First-principles data

With r2SCAN0, we obtain for Al2HfO5 (Cmcm) a net spin moment of 0.00 μ_B/atom.
With DFT-r2SCAN, we obtain for the magnesium vanadium oxide Mg6V2O9 (#148) (remark: the magnetic order is undecided) a net spin moment of 0.00 μ_B/atom.
Calculations on LaSb3S6 (P21/c) with DFT-r2SCAN yield a net spin moment of 0.00 μ_B/atom.
Calculations on the cesium barium strontium hydride Cs2BaSrH6 (#14) with DFT-r2SCAN yield a net spin moment of 0.00 μ_B/atom.